DFT results

Crystal & Case & Functional & Remark & Switching barrier [meV per formula unit] & Energy of the reversed state relative to the start, with the dopants left in place [meV per formula unit] & Spontaneous polarization (half the charge switched along c) [μC/cm²] \\
\hline
vacancy-compensated Sc-doped Pca2₁ ZrO$_2$, Sc on 12.5% of cation sites and vacancies on 3.12% of O sites & biaxially strained (+2%) (001) film, single Zr$_{28}$Sc$_4$O$_{62}$ SQS, coherent polarization reversal by exchange of the polar and nonpolar spacer layers & r2SCAN+rVV10 & not checked against measurements; the polar phase is strongly distorted & 21.9 & 18.0 & 33.9 \\
HfO$_2$ (polar orthorhombic, No. 29) doped with Mg and Nb on 3.12% and 6.25% of the cation sites respectively & stress-free, one Hf$_{29}$Nb$_2$MgO$_{64}$ SQS, homogeneous ferroelectric reversal, oxygen shifting across the cation planes via the Pbcm phase & LDA & not checked against measurements & 157.1 & -1.3 & 67.8 \\
vacancy-compensated Lu-doped Pca2₁ Hf$_{0.5}$Zr$_{0.5}$O$_2$, Lu on 6.25% of cation sites and vacancies on 1.56% of O sites & (001) thin film, in-plane biaxial strain -2%, one Hf$_{15}$Zr$_{15}$Lu$_2$O$_{63}$ quasirandom supercell, homogeneous ferroelectric switching along the Pbcm path in which O²⁻ penetrates the cation planes & r²SCAN & not checked against measurements & 145.8 & 2.5 & 66.5 \\
polar orthorhombic (Pca21) ZrO2 with uncompensated vacancies on 1.56% of the O sites & (001) film at 0% biaxial strain, Zr32O63 cell, uniform polarization reversal with the polar and spacer layers swapping roles & LDA & not checked against measurements & 42.2 & 6.0 & 57.3 \\